First-principles data

| Crystal | Space group | Theory | Mean electron mass [m_e] |
|---|---|---|---|
| Na₅TlF₈ | I4̄ | DFT (r2SCAN) | 0.83 |
| MnTi(PO₄)₂ | R3 | r²SCAN+U | 44.00 |
| RbHgPdF₆ | C2 | DFT (r2SCAN) | 37.00 |
| HfS₂I₂ | C2/m | r²SCAN+rVV10 | 1.90 |
| AgMn₅Cl₁₂ | C2/m | r²SCAN+U+rVV10 | 13.00 |
| BaSnF₆ | R3̄ | DFT (r2SCAN) | 0.66 |
| red ZnP₂ | - | DFT (r2SCAN) | 0.95 |
| Ni(VO)₂(PO₄)₂·4H₂O | I4/m | r²SCAN+U | 7.00 |
| FrInP₂S₇ | C2 | r²SCAN+rVV10 | 1.80 |
| Na₂Tb₂ZrSe₆ | C2/m | r²SCAN+rVV10 | 0.63 |
| Cs₄Ag₂SbP | Amm2 | r²SCAN+rVV10 | 0.44 |
| Cs₂NpO₂S₂ | C2/m | r²SCAN+rVV10 | 4.40 |